First-principles data

Compound, System, Theory, Remark, Result
amorphous gallium zinc oxide with an atomic Ga:Zn ratio of 1:5, "Zn atom (bonded to 4 O at 1.93 to 2.01 Å), quenched, defect-free, sample ID 3", LAK on r²SCAN geometries, such values missed their lab check; a learned potential made the glass, quadrupole coupling C_Q of ⁶⁷Zn 15.9 MHz
amorphous indium zinc oxide with an atomic In:Zn ratio of 1:5, "Zn atom (neighbours O at 1.92, 1.95 and 1.98 Å; H at 1.76 Å; nearest metal Zn at 2.73 Å; 1.76 Å from the defect) at an O vacancy holding one H (charge +1; as H on metal; the missing O was bonded to 4 Zn; nearest metals Zn at 1.9 Å, Zn at 2.0 Å, Zn at 2.0 Å, Zn at 2.6 Å and In at 3.0 Å)", LAK on r²SCAN geometries, such values missed their lab check; a learned potential made the glass, quadrupole coupling C_Q of ⁶⁷Zn 18.8 MHz; field-gradient asymmetry η 0.23